DFT results

| crystal | symmetry | theory | result |
|---|---|---|---|
| ScZrZn4Ga2 | P-6m2 | DFT-PBEsol | stiffness matrix element C33 149.9 GPa; stiffness matrix element C44 46.94 GPa; polycrystalline Poisson's ratio ν (Hill average) 0.329; longitudinal wave speed cL in a polycrystal 4.652 km/s; polycrystalline transverse sound velocity 2.350 km/s; θD from the mean sound velocity 309.1 K |
| Pt3Hf5 | P-4m2 | DFT-PBEsol | stiffness matrix element C33 364.6 GPa; stiffness matrix element C44 55.49 GPa; polycrystalline Poisson's ratio ν (Hill average) 0.319; longitudinal wave speed cL in a polycrystal 3.997 km/s; polycrystalline transverse sound velocity 2.063 km/s; θD from the mean sound velocity 261.4 K |
| TiV2SiC4 | P3m1 | DFT-PBEsol | stiffness matrix element C33 315.2 GPa; stiffness matrix element C44 47.67 GPa; polycrystalline Poisson's ratio ν (Hill average) 0.348; longitudinal wave speed cL in a polycrystal 8.438 km/s; polycrystalline transverse sound velocity 4.070 km/s; θD from the mean sound velocity 606.2 K |
| Ga2AgSc3 | P4/mmm | DFT-PBEsol | stiffness matrix element C33 92.93 GPa; stiffness matrix element C44 67.83 GPa; polycrystalline Poisson's ratio ν (Hill average) 0.358; longitudinal wave speed cL in a polycrystal 4.669 km/s; polycrystalline transverse sound velocity 2.197 km/s; θD from the mean sound velocity 278.1 K |
| NiIr2ScB | P4/mmm | DFT-PBEsol | stiffness matrix element C33 375.8 GPa; stiffness matrix element C44 64.90 GPa; polycrystalline Poisson's ratio ν (Hill average) 0.307; longitudinal wave speed cL in a polycrystal 5.385 km/s; polycrystalline transverse sound velocity 2.843 km/s; θD from the mean sound velocity 401.9 K |
| AlRhRu4 | P-6m2 | DFT-PBEsol | stiffness matrix element C33 545.3 GPa; stiffness matrix element C44 134.1 GPa; ħω_p (directional average) 5.646 eV; Drude plasma frequency for light polarized in the basal plane 6.571 eV; intraband plasma frequency ωp (E ∥ c) 3.047 eV; ρ × λ (directional average) 6.797 10⁻¹⁶ Ω m² |
| YZr2Ni2 | I4/mmm | DFT-HSE06 | stiffness matrix element C33 126.5 GPa; stiffness matrix element C44 38.18 GPa; polycrystalline Poisson's ratio ν (Hill average) 0.318; longitudinal wave speed cL in a polycrystal 4.969 km/s; polycrystalline transverse sound velocity 2.565 km/s; θD from the mean sound velocity 315.2 K |
| TaHfVC3 | P-3m1 | DFT-PBEsol | stiffness matrix element C33 545.2 GPa; stiffness matrix element C44 239.5 GPa; polycrystalline Poisson's ratio ν (Hill average) 0.210; longitudinal wave speed cL in a polycrystal 7.082 km/s; polycrystalline transverse sound velocity 4.290 km/s; θD from the mean sound velocity 642.2 K |
| V5Co | P4/mmm | DFT-PBEsol | stiffness matrix element C33 340.2 GPa; stiffness matrix element C44 45.04 GPa; polycrystalline Poisson's ratio ν (Hill average) 0.383; longitudinal wave speed cL in a polycrystal 6.394 km/s; polycrystalline transverse sound velocity 2.783 km/s; θD from the mean sound velocity 404.5 K |
| Ba2Zn2SiGe | P-6m2 | DFT-HSE06 | stiffness matrix element C33 70.66 GPa; stiffness matrix element C44 31.40 GPa; polycrystalline Poisson's ratio ν (Hill average) 0.199; longitudinal wave speed cL in a polycrystal 4.211 km/s; polycrystalline transverse sound velocity 2.583 km/s; θD from the mean sound velocity 281.0 K |
| VTa2N3 | P-62c | DFT-PBEsol | stiffness matrix element C33 686.3 GPa; stiffness matrix element C44 188.5 GPa; polycrystalline Poisson's ratio ν (Hill average) 0.256; longitudinal wave speed cL in a polycrystal 6.838 km/s; polycrystalline transverse sound velocity 3.918 km/s; θD from the mean sound velocity 591.2 K |
| CaTiIr2 | P4/mmm | DFT-PBEsol | stiffness matrix element C33 230.3 GPa; stiffness matrix element C44 64.36 GPa; ħω_p (directional average) 5.403 eV; Drude plasma frequency for light polarized in the basal plane 5.176 eV; intraband plasma frequency ωp (E ∥ c) 5.830 eV; ρ × λ (directional average) 12.35 10⁻¹⁶ Ω m² |